Simulation summary

When HfZr₃Si₄ in Pmma, no. 51 is calculated with LDA, the calculated density is 6.865 g/cm3, the mean nearest-neighbor separation is 2.712 Å, the unit-cell edge length a is 3.849 Å, the cell length b is 7.665 Å, the unit-cell edge length c is 9.258 Å and the average distance from the Zr site to its 12 nearest neighbors is 2.914 Å.

When ScCa2TaO6 in Pmm2 is calculated with PBEsol, the calculated density is 5.119 g/cm3, the mean nearest-neighbor separation is 2.019 Å, the unit-cell edge length a is 3.962 Å, the cell length b is 7.984 Å, the unit-cell edge length c is 4.124 Å and the average distance from the Ca site to its 6 nearest neighbors is 2.523 Å.

When Sc₃TeSe₂ in P3̄m1, no. 164 is calculated with PBE+D3(BJ), the calculated density is 4.982 g/cm3, the mean nearest-neighbor separation is 2.688 Å, the unit-cell edge length a is 3.855 Å, the unit-cell edge length c is 21.78 Å and the average distance from the Sc site to its 6 nearest neighbors is 2.860 Å.

When TiAg₃Al₈ in C222, no. 21 is calculated with PBEsol, the calculated density is 4.640 g/cm3, the mean nearest-neighbor separation is 2.695 Å, the unit-cell edge length a is 5.345 Å, the cell length b is 9.166 Å, the unit-cell edge length c is 8.580 Å and the average distance from the Ag site to its 10 nearest neighbors is 2.723 Å.